{"compound": "CsIrTe2", "space_group": "P6_3/mmc", "method": "DFT (r2SCAN)", "ΔE_f [eV/atom]": -0.6}
{"compound": "YIn5Bi2O14", "space_group": "C2/m", "method": "DFT (r2SCAN)", "ΔE_f [eV/atom]": -1.7}
{"compound": "AlSiP", "space_group": "R3m", "method": "PET-MAD-S 1.6 (machine-learned potential)", "ΔE_f [eV/atom]": -0.4}
{"compound": "ordered Mg0.5Zn0.5SiAs2", "space_group": "Pc", "method": "hybrid DFT (HSE06)", "ΔE_f [eV/atom]": -0.3}
{"compound": "Cu2CdGeTe2Se2", "space_group": "Fmm2", "method": "PET-MAD-S 1.6 (machine-learned potential)", "ΔE_f [eV/atom]": -0.3}
{"compound": "HfTi2Pt4P4", "space_group": "I-42m", "method": "DFT (PBEsol)", "ΔE_f [eV/atom]": -0.8}
{"compound": "CaNiSiGe2", "space_group": "I4mm", "method": "DFT (LDA)", "remark": "doubtful: it includes the strain energy of another functional's geometry", "ΔE_f [eV/atom]": -0.5}
{"compound": "RuNi4", "space_group": "R-3m", "method": "DFT (PBEsol)", "ΔE_f [eV/atom]": 0.1}
{"compound": "CsKRb2Mg4Bi4", "space_group": "I4mm", "method": "PET-OMat-S (machine-learned potential)", "ΔE_f [eV/atom]": -0.5}
{"compound": "Ti2W", "space_group": "Cmcm", "method": "DFT (PBEsol)", "ΔE_f [eV/atom]": 0.1}
{"compound": "Zr2PdNiCu2In2", "space_group": "P-4m2", "method": "MACE-MPA-0 (machine-learned potential)", "ΔE_f [eV/atom]": -0.4}
{"compound": "Sc2STeSe", "space_group": "P2/m", "method": "r²SCAN+rVV10", "ΔE_f [eV/atom]": -1.8}
{"compound": "ordered Sn0.2Ge0.2Si0.6", "space_group": "R3m", "method": "hybrid DFT (HSE06)", "ΔE_f [eV/atom]": 0.1}
{"compound": "FePt2Cu", "space_group": "P4/mmm", "method": "r²SCAN+rVV10", "remark": "doubtful: it includes the strain energy of another functional's geometry", "ΔE_f [eV/atom]": -0.3}
{"compound": "ordered Mg0.5Cd0.5Se", "space_group": "Pc", "method": "DFT (r2SCAN)", "ΔE_f [eV/atom]": -1.1}
{"compound": "YNi3Au2", "space_group": "P6/mmm", "method": "BEEF-vdW", "ΔE_f [eV/atom]": -0.3}
{"compound": "SrNiAgZn2", "space_group": "Cmcm", "method": "hybrid DFT (HSE06)", "ΔE_f [eV/atom]": -0.1}
{"compound": "InB3P2Sb2", "space_group": "C2", "method": "PBEsol+D3(BJ)", "remark": "doubtful: it includes the strain energy of another functional's geometry", "ΔE_f [eV/atom]": 0.2}
{"compound": "Cu2AuIn2", "space_group": "P3m1", "method": "WC", "ΔE_f [eV/atom]": -0.1}
{"compound": "WMoSi", "space_group": "Pmmn", "method": "mBEEF", "remark": "doubtful: it includes the strain energy of another functional's geometry", "ΔE_f [eV/atom]": -0.2}
{"compound": "ordered Cd0.375Zn0.625O", "space_group": "P3m1", "method": "SOGGA", "ΔE_f [eV/atom]": -1.2}
{"compound": "NaTiFeBiO6", "space_group": "R3", "method": "revTPSS", "remark": "doubtful: it includes the strain energy of another functional's geometry", "ΔE_f [eV/atom]": -1.8}
{"compound": "K2Bi2O5", "space_group": "P1", "method": "DFT (LDA)", "remark": "doubtful: it includes the strain energy of another functional's geometry", "ΔE_f [eV/atom]": -1.5}
{"compound": "BaNiZnBr6", "space_group": "P312", "method": "DFT (r2SCAN)", "ΔE_f [eV/atom]": -1.5}
{"compound": "L11 PtCu", "space_group": "R-3m", "method": "BEEF-vdW", "ΔE_f [eV/atom]": -0.2}
{"compound": "InAl4Sb5", "space_group": "Cm", "method": "r²SCAN+SOC", "ΔE_f [eV/atom]": -0.3}
{"compound": "Rb4ZnP2", "space_group": "R-3m", "method": "MACE-MPA-0 (machine-learned potential)", "ΔE_f [eV/atom]": -0.4}
{"compound": "FeNi3B2", "space_group": "Fmm2", "method": "DFT (r2SCAN)", "remark": "not the ground state", "ΔE_f [eV/atom]": -0.2}
{"compound": "InAl4AsSb4", "space_group": "R3m", "method": "PET-OMat-S (machine-learned potential)", "ΔE_f [eV/atom]": -0.2}
{"compound": "CsCaAs", "space_group": "P4/nmm", "method": "DFT (r2SCAN)", "ΔE_f [eV/atom]": -1.1}
{"compound": "Y2Ni2Sn", "space_group": "Immm", "method": "hybrid DFT (HSE06)", "remark": "doubtful: it includes the strain energy of another functional's geometry", "ΔE_f [eV/atom]": -0.6}
{"compound": "Ca2AgCuP2", "space_group": "P-6m2", "method": "hybrid DFT (HSE06)", "ΔE_f [eV/atom]": -0.9}